Calculated properties

crystal	symmetry	system	theory	remark	result	experimental value
MgGa2S2Te2	C2	-	r²SCAN	-	volume 27.3 Å³ per atom	-
Ag$_3$Co$_4$Si$_4$	I$\bar{4}$3m, no. 217	-	PBEsol	-	volume 14.2 Å³ per atom	-
Ta$_8$Pd	I4/mmm, no. 139	-	PET-MAD-S 1.6 (machine-learned potential)	-	elastic constant C44 72.49 GPa; Poisson's ratio (Hill average) 0.337; longitudinal speed of sound in a polycrystal 3.804 km/s; transverse speed of sound in a polycrystal 1.887 km/s; elastic Debye temperature 242.4 K	-
NiAs-type IrSb	-	under uniaxial strain of +1.2% in the [1$\bar{1}$00] direction	HSE06	-	density of states within about 0.2 eV of the Fermi level 0.352 states/eV per atom; mean Fermi velocity 9.848 10⁵ m/s; energy relative to the unstrained cell 1.703 meV/atom; uniaxial stress, positive in tension 2.238 GPa	-
EuNiZnAl$_2$	Fmm2, no. 42	-	r²SCAN	-	volume 18.3 Å³ per atom	-
YTl2InCl6	R3	-	mBEEF	-	volume 35.2 Å³ per atom	-
OsAsSb	Pmn2$_1$, no. 31	-	PET-OMat-S+D3(BJ) (machine-learned potential)	-	volume 19.1 Å³ per atom	-
Ba3Lu4O9	R3	+1.2% biaxial strain in the (10-10) plane	PBEsol	-	energy relative to the unstrained cell 3.077 meV/atom; mean in-plane stress, positive in tension 2.558 GPa	-
SbNS$_2$F$_6$	C2/m, no. 12	pressurized to 1 GPa	DD-PBE0	-	calculated band gap 4.95 eV	-
YWO4	Cmmm	-	PET-OMAD-S (machine-learned potential)	-	shear modulus (Hill average) 63.60 GPa; Young's modulus (Hill average) 171.3 GPa; Poisson's ratio (Hill average) 0.347; longitudinal speed of sound in a polycrystal 6.115 km/s; transverse speed of sound in a polycrystal 2.962 km/s; elastic Debye temperature 423.0 K	-
Hf$_2$ZrRh	P4/mmm, no. 123	under uniaxial strain of -0.8% in the [110] direction	r²SCAN	-	volume 19.7 Å³ per atom	-
ZrSn3S4Se4	P3m1	-	r2SCAN+D3(BJ)	-	electron effective mass 0.49 electron masses	-
HfZrPtSe$_6$	P3m1, no. 156	-	LDA	doubtful: the gap is so narrow that the bands may be crossed or inverted	calculated smallest direct gap 0.861 eV	-
V$_2$PdSi$_2$	Immm, no. 71	-	HSE06	without LO-TO splitting	highest zone-center phonon 504 cm⁻¹	-
Mg$_4$CuGa	I422, no. 97	(100)-plane biaxial strain: -3%	LDA	-	volume 17.6 Å³ per atom	-
zinc-blende CdS	F-43m	+2% uniaxial strain along [001], other dimensions held	HISS	-	calculated smallest direct gap 2.496 eV	unstrained CdS (sphalerite, F-43m): band gap = 2.4 eV